DFT results

Crystal  Symmetry  Theory  Result
Sr2AuZn2  C2/m  r²SCAN  avg. Bader vol. (Sr) 22.0 Å^3; avg. Bader vol. (Au) 34.6 Å^3; avg. Bader vol. (Zn) 29.6 Å^3
wurtzstannite Cu2Se4SiZn  -  r²SCAN  unsigned quadrupole coupling constant (QCC) of Zn 3.61 MHz; max. NQR freq. (Zn) 1.00 MHz; electric field gradient V_zz at Si 0.34 ×10²¹ V/m²; η of the EFG at Si 0.06
ZrICl2  Cmcm  r²SCAN+rVV10  density-of-states mass of conduction electrons 2.6 mₑ; N_c at room temperature 1e+20 cm⁻³; energy difference from the first conduction band to the next with the same spin 0.13 eV; hole effective mass 0.18 mₑ; hole DOS effective mass 3.4 mₑ; effective valence band density of states (300 K) 1.6e+20 cm⁻³
CeIr5  No. 191  r²SCAN  optical dielectric constant (real part, 633 nm) -17; optical dielectric constant (imaginary part, 633 nm) 25